Computed values

1. Hg4S3Te [R3m]: r2SCAN (remark: without LO-TO splitting) highest phonon wavenumber at q = 0 (without LO–TO splitting) 273 cm-1
2. hexagonal Ni2GaSi [P6_3/mmc, hexagonal]: PBEsol+DMFT largest long-lived d-shell local moment in the paramagnetic state 0.018 μB, largest instantaneous d-shell magnetic moment 0.962 μB, quasiparticle mass enhancement factor m*/m_b 1.164
3. Au4Se4Br3F [P1]: PBEsol minimum optical phonon frequency ω_min at the Γ point (imaginary modes negative) 18.32 cm-1
4. TaIrPtNi [I-4m2]: MACE-MPA-0 (machine-learned potential) Hill-averaged shear modulus G_H 119.8 GPa, Young's modulus E in the Hill approximation 314.4 GPa, stiffness matrix element C11 395.5 GPa, stiffness matrix element C12 237.2 GPa, stiffness matrix element C13 215.9 GPa, stiffness matrix element C33 389.4 GPa